First-principles data

formula; symmetry; case; method; remark; result
orthorhombic Ag3Cu3Pt; Cmcm, #63; (100) in-plane biaxial strain of +1%; optPBE-vdW; -; "DOS near E_F (about ±0.4 eV) 0.314 states/eV per atom; strain energy per atom 1.425 meV per atom; ⟨σ_∥⟩ (tension positive) 1.365 GPa"
MnNi2; P21/m; -; GGA-PBEsol; -; "DOS near E_F (about ±0.4 eV) 1.282 states/eV per atom; Voigt–Reuss–Hill shear modulus 86.76 GPa; aggregate Young's modulus Y (VRH) 226.1 GPa; max. atomic spin moment m_s 2.735 μ_B; Poisson's ratio (Voigt–Reuss–Hill average) 0.303; polycrystalline longitudinal sound velocity 5.886 km s⁻¹"
monoclinic Fe5Co3Ni6; Cm, #8; -; r²SCAN; -; "DOS near E_F (about ±0.4 eV) 0.797 states/eV per atom; spin polarisation near the Fermi level -65.32 %; max. atomic spin moment m_s 2.855 μ_B"
cubic Mg4Rh8Al3Si; Pm-3m, #221; -; r²SCAN; doubtful; DOS near E_F (about ±0.4 eV) 0.247 states/eV per atom
cubic Co2AgS4; Fd-3m, #227; at 5 GPa; vdW-DF-cx; -; DOS near E_F (about ±0.4 eV) 0.508 states/eV per atom
orthorhombic Gd2YMn4Sn4; Immm, #71; -; MS0; not the ground state; "DOS near E_F (about ±0.4 eV) 0.713 states/eV per atom; spin polarisation near the Fermi level -50.47 %; max. atomic spin moment m_s 6.941 μ_B"
orthorhombic Mn3Co4Al; Cmmm, #65; Cmmm ordered phase, 42% dissimilar pairs; BEEF-vdW; -; "DOS near E_F (about ±0.4 eV) 0.735 states/eV per atom; spin polarisation near the Fermi level 67.16 %; max. atomic spin moment m_s 2.779 μ_B"
orthorhombic Au3Ag2Zn; Cmmm, #65; -1.5% strain along [100], no Poisson relaxation; GGA-PBEsol; -; "DOS near E_F (about ±0.4 eV) 0.273 states/eV per atom; strain energy per atom 2.017 meV per atom; stress along the uniaxial loading direction (positive for tension) -2.611 GPa"
tetragonal La4AsSe7; P-4m2, #115; -; r²SCAN; -; DOS near E_F (about ±0.4 eV) 0.159 states/eV per atom
monoclinic CoCu6Al7; P2/m, #10; under biaxial strain of +1.5% in the (001) plane, other dimensions fixed; r²SCAN; doubtful: the k-mesh, or the interpolation on it, may be too coarse; DOS near E_F (about ±0.4 eV) 0.251 states/eV per atom
triclinic CoPd2Sb8; P-1, #2; -; GGA-PBEsol; -; DOS near E_F (about ±0.4 eV) 0.433 states/eV per atom
V15Co; Cmmm; -; r²SCAN; -; DOS near E_F (about ±0.4 eV) 1.375 states/eV per atom
orthorhombic TiCr2NbO8; C222, #21; at 4.5 GPa; vdW-DF-cx; -; "DOS near E_F (about ±0.4 eV) 0.284 states/eV per atom; spin polarisation near the Fermi level 98.29 %; max. atomic spin moment m_s 2.321 μ_B"
orthorhombic Y4AsSb2Se; Cmmm, #65; -; GGA-PBEsol; -; "DOS near E_F (about ±0.4 eV) 0.266 states/eV per atom; relative energy E_rel (reference: P2/m ordering) 19.83 meV per atom"
orthorhombic RuPtCuAl3; Cmmm, #65; -; SG4; -; DOS near E_F (about ±0.4 eV) 0.313 states/eV per atom
tetragonal MoPd5Te; P4/mmm, #123; using the CrPd5Te cell parameters; r²SCAN; -; DOS near E_F (about ±0.4 eV) 1.004 states/eV per atom